DFT results

PET-OMat-S (machine-learned potential) predicts that ordered Ga0.25Al0.75Sb in No. 38 has a Debye temperature (elastic) of 271.4 K.